We ran DFT-PBE on CdHgZnSe3 (space group P3m1) and found that its ΔH_f is -0.50 eV/atom. We ran MACE-MPA-0 (machine-learned potential) on HfZrSi2O8 (space group Pm) and found that its ΔH_f is -3.03 eV/atom.